Q: What does DFT (r2SCAN) give for Mg8InGa5 (space group I-4)?
A: The lightness (L*) is 93, the CIE a* is 0.00, the colour coordinate b* is 1 and the C*ab is 1.

Task: estimate the DFT (r2SCAN) result for P1 Pt6 Y2 (space group R-3m).
Answer: lightness (L*) 81, CIE a* 0.00, colour coordinate b* 2 and C*ab 2

Task: estimate the DFT (r2SCAN) result for Ta5 W1 (space group C2/m).
Answer: lightness (L*) 72, CIE a* 3, colour coordinate b* -2 and C*ab 3

Task: estimate the DFT (r2SCAN) result for Nb1 Ta11 (space group Cmmm).
Answer: lightness (L*) 68, CIE a* 12, colour coordinate b* -4 and C*ab 13

Task: estimate the DFT (r2SCAN) result for Cu3 Pd1 Zn4 (space group I4/mmm).
Answer: lightness (L*) 91, CIE a* -1, colour coordinate b* 36 and C*ab 36

Q: What does DFT (r2SCAN) give for In2 Pd7 Sr3 (space group R-3m)?
A: The lightness (L*) is 80, the CIE a* is -1, the colour coordinate b* is 5 and the C*ab is 5.

Q: What does r²SCAN+rVV10 give for Br1 Pd1 Sr2 (space group P21/m)?
A: The lightness (L*) is 60, the CIE a* is 6, the colour coordinate b* is 7 and the C*ab is 9.

Task: estimate the DFT (r2SCAN) result for Ni2 Rh1 Sr1 (space group R-3m).
Answer: lightness (L*) 80, CIE a* 1, colour coordinate b* 3 and C*ab 3

Task: estimate the DFT (r2SCAN) result for Ga1 Ni1 Zn2 (space group P63/mmc).
Answer: lightness (L*) 79, CIE a* -3, colour coordinate b* -2 and C*ab 3

Task: estimate the DFT (r2SCAN) result for Al4 Ga5 Zn2 (space group P-1).
Answer: lightness (L*) 97, CIE a* 0.00, colour coordinate b* 0.00 and C*ab 0.00

Q: What does DFT (r2SCAN) give for Mo4 Rh1 Zr9 (space group P63/mmc)?
A: The lightness (L*) is 82, the CIE a* is 1, the colour coordinate b* is 1 and the C*ab is 2.

Q: What does DFT (r2SCAN) give for Ir5 Ru1 Sc6 (space group Cmmm)?
A: The lightness (L*) is 77, the CIE a* is 4, the colour coordinate b* is 21 and the C*ab is 22.

Q: What does DFT (r2SCAN) give for IrO2F (space group Cc)?
A: The lightness (L*) is 66, the CIE a* is -4, the colour coordinate b* is 12 and the C*ab is 12.

Task: estimate the DFT (r2SCAN) result for MgAu2 (space group Cmcm).
Answer: lightness (L*) 93, CIE a* -4, colour coordinate b* 16 and C*ab 16

Q: What does DFT (r2SCAN) give for Be13 Y1 (space group Fm-3c)?
A: The lightness (L*) is 75, the CIE a* is 0.00, the colour coordinate b* is 4 and the C*ab is 4.

Task: estimate the r²SCAN+U result for Ba2 Ni1 O6 Ru1 (space group Fm-3m).
Answer: lightness (L*) 64, CIE a* -2, colour coordinate b* -5 and C*ab 5